At the LAK on r2SCAN geometries level, a Zn atom (bonded to 5 O; 3.50 Å from the defect) at an O vacancy holding one H (charge +1; as H on metal; the missing O was bonded to 2 In, 1 Ga and 1 Zn; nearest metals Ga at 1.8 Å, In at 2.2 Å, In at 2.6 Å, Zn at 3.6 Å and Zn at 3.7 Å) in low-density amorphous InGaZnO4 (5.53 g/cm³) (remark: such values missed their lab check; a learned potential made the glass; includes a lasting rearrangement of the glass; the sign means little, as η is near 1) shows a quadrupole coupling C_Q of ⁶⁷Zn of -18.6 MHz.